Simulation summary

| Crystal | Symmetry | Case | Functional | ¹³C isotropic hyperfine parameter a_iso [MHz] | b(¹³C) (where A∥ = a + 2b) [MHz] | ∫(ρ↑ − ρ↓) dV over the atom's Voronoi cell [electrons] |
|---|---|---|---|---|---|---|
| 4H-carborundum | #186 | (B(C)–F(i)) defect complex, 4H polytype, charge +1, spin 1/2, on the quasi-cubic site of C, about Cs symmetry, nucleus: C with 4 Si at 1.89 to 1.90 Å, 3.05 Å from the atom with the most spin, mean of 2 alike | PBEsol on HSE06 geometries | 9.17 | 5.44 | 0.051 |